compound; system; functional; remark; ΔBE(Cl 2p3/2) vs. Cl bonded to W in WOCl4(g) (adsorbate-free surface work function Φ added) [eV]
bare Mo(110); "Cl atom (in Cl3OW; bonded to W) of reacted WOCl4 (split into Cl3OW (on Mo) and Cl (on Mo)), coverage 0.89 per nm²"; RPBE ΔSCF on r2SCAN+rVV10 geometries; "not checked against measurements; other products may be lower"; -2.86